First-principles data

elpasolite Cs2NaBiCl6 was studied in r2SCAN, of the electrons alone, where its birefringence equals 0.000 and its RI equals 1.722. Within r2SCAN, of the electrons alone, at long wavelengths, SnAs2Se4 in R-3m is found to have a birefringence of 1.492 and a RI of 5.660.